We ran vdW-DF-cx on K2Ge2H4ICl (space group Pm) and found that its volume is 23.4 Å³/atom.